With HSE06, we obtain for substitutional barium on the calcium site (Ba_Ca) in cubic CaF₂ (remark: this charge state isn't settled) a shortest Ba–F bond length, q = +1 of 2.50 Å, a displacement of Ba from the lattice site in charge state +1 of 0.06 Å, a shortest Ba–F bond length, q = -1 of 2.55 Å and a displacement of Ba from the lattice site in charge state -1 of 0.13 Å.